clean Ru(0001), reaction [C5H7O2]* + CoCp(CO)2 → [C5H7O2]Co(C5H5)(CO)* + CO (CoCp(CO)2 = dicarbonyl(cyclopentadienyl)cobalt) at a full inhibitor layer of acetylacetone (enol) (bound by Hacac → C5H7O2* + ½ H2; 2.5 per nm²), in-plane cell area 1.57 nm² by r²SCAN+rVV10 (remark: not checked against measurements) -> reaction energy (from the separated reactants to the adsorbed products) 1.59 eV, reaction energy (from the separated reactants to the separated products) 1.72 eV
the reaction cyclo[CH(O)CH2CH2CHCHCH]* + O* → cyclo[CH(O)CH2CHCHCHCH]* + OH* on Mo(110) by r²SCAN+rVV10//rev-vdW-DF2 (remark: not checked against measurements) -> reaction energy (each species adsorbed separately) 0.49 eV
amorphous SiO2 with 4.1 OH per nm², reaction O-H* + RuCp2 → O-Ru(C5H5)* + CpH (RuCp2 = bis(cyclopentadienyl)ruthenium) at a full inhibitor layer of bis(dimethylamino)dimethylsilane (bound by SiMe2(NMe2)2 + H* → SiC4H12N* + C2H7N; 2.1 per nm²), 1.45 nm² cell by optB88-vdW//r²SCAN+rVV10 (remark: not checked against measurements; one patch of a glass that a learned potential made; the separated products may be too high; the slab has a lower form) -> reaction energy (from the separated reactants to the separated products) 1.99 eV
bond scission of adsorbed CO₂ that gives CO* and O* on iridium (211) by optB88-vdW//rev-vdW-DF2 (remark: not checked against measurements) -> reaction energy (each species adsorbed separately) -1.28 eV